Calculated properties

According to PET-OMAD-S (machine-learned potential), h-WO3 [P6/mmm] has an energy relative to the Im-3 phase of 3.66 meV per atom.